NbMo2ReS8 [Imm2, no. 44], (010) in-plane biaxial strain of +1.5% by PBE+D3(BJ) => volume 17.9 Å3/atom
WReSnSe6 [Cm, no. 8], (001) in-plane biaxial strain of +2% by PBE+D3(BJ) => N(E) within ~0.2 eV of E_F 0.355 states/eV per atom, ΔE vs. the undeformed cell 5.623 meV per atom, average in-plane stress (σ_xx + σ_yy)/2 (tensile > 0) 2.063 GPa
V4P2O [P-6m2, no. 187] by r²SCAN => N(E) within ~0.2 eV of E_F 1.122 states/eV per atom
ordered Hf0.25Zr0.75O2 [Pmm2, no. 25] by r²SCAN => volume 21.0 Å3/atom
NbW [R-3m, no. 166] by SevenNet-l3i5 (machine-learned potential) => energy relative to the Cmmm phase 137.3 meV per atom
Hf3ZrC2N2 [I4/mmm, no. 139] by r²SCAN => N(E) within ~0.2 eV of E_F 0.212 states/eV per atom
Ga3AlP4 [Cm] by MS2 (remark: doubtful: the k-points may have missed a band edge, or a crossing of bands) => average electron effective mass 0.39 m0
Ba2ScNbO6 [P4/mmm, no. 123] by r²SCAN => volume 14.1 Å3/atom
gallium monophosphide (GaP) [R-3m, no. 166], (11-20) in-plane biaxial strain of -1% by GGA-PBE => ΔE vs. the undeformed cell 2.400 meV per atom, average in-plane stress (σ_xx + σ_yy)/2 (tensile > 0) -1.733 GPa
MgMnCl4, freestanding sheet by GGA-PBE => ionization energy 6.41 eV
diphosphorus triselenide (P2Se3) [P21/c, no. 14] by HSE06@PBE => calculated electronic band gap 2.14 eV
Cr2Ni3Zn [P4/mmm, no. 123] by MACE-MPA-0 (machine-learned potential) => formation energy from the elements -0.02 eV atom⁻¹
GaAlB2N4 [Pmm2] by DFT-LDA => m_h* (harmonic average over directions) 0.916 m0
HgZnGa4S8 [C2, no. 5] by GGA-PBE => average electron effective mass 0.21 m0
CuBaH3 [Pm-3m, no. 221] by vdW-DF-cx => formation energy from the elements -0.42 eV atom⁻¹
RuCoNi2Si8 [R3m, no. 160] by GGA-PBEsol => a-axis lattice constant 3.805 angstrom, cell parameter along the c axis 38.09 angstrom, mass per unit volume 5.237 g/cm³, average nearest-neighbor distance 2.313 angstrom, minimum first-shell coordination distance d_min of Ni 2.309 angstrom, longest Ni bond length in the first coordination shell 2.390 angstrom